DFT results

r2SCAN meta-GGA run on Ga4Sb3As (space group P3m1) finished: volume = 27 Å³ per atom
HISS run on L12 MnNi3 (space group Pm-3m), -2% uniaxial strain along [001] finished: calculated band gap = 0.0 eV [experimental value: unstrained MnNi3 (ordered fcc, Pm-3m): band gap 0 eV (metallic, no gap)]